Simulation summary

## SnSiMoO6 (R3)
rev-vdW-DF2 results
unit-cell edge length a: 5.072 Å
cell parameter along the c axis: 13.85 Å
mass density: 5.468 g/cm³
mean nearest-neighbor separation: 1.858 Å

## CdSeMoO6, 2D sheet
r2SCAN results
unit-cell edge length a: 5.183 Å
mean nearest-neighbor separation: 1.806 Å
z_max − z_min of the atomic positions: 7.848 Å
shortest Cd–X distance (X in the first shell): 2.215 Å
distance from Cd to its farthest first-shell neighbor: 2.215 Å